Calculated properties

Crystal; Symmetry; System; measured; Method; Result
CoFe; R-3m; -; CoFe (ordered CsCl type, Pm-3m): ordered moment 3.05 μB (for Fe, approximate); DFT (PBEsol); "mean Fermi velocity 2.907 10⁵ m/s; largest spin moment on one atom 2.442 μB"
6R-tantalum diselenide; R3m; two-dimensional crystal, 1-layer-thick film; -; PBE+D3(BJ); cleavage energy 0.7 J/m2